The (11-20) face of anti-CdI2-type OTi2 (space group P-3m1) (7.4 Å slab) was studied in GGA-PBE, where its average DOS within approximately ±0.2 eV of the Fermi level equals 0.873 states/eV per atom. Within r²SCAN, V_O^{0} (site 3 of 3) in O8Sn3Zr (space group Immm) (24 atoms per supercell) is found to have a mean outward NN displacement Δr around the defect of -0.039 Å and a maximum host-atom displacement of 0.339 Å. Within r2SCAN+rVV10, CrB-type SiSr (remark: doubtful) is found to have an average Fermi velocity of 3.761 10⁵ m/s. Pb_In (site 1 of 2) in AlAs5Ga2In2 (space group Cm) (1-in-6 replacement) was studied in GGA-PBEsol (remark: doubtful), where its energy of substitution equals 1.3 eV.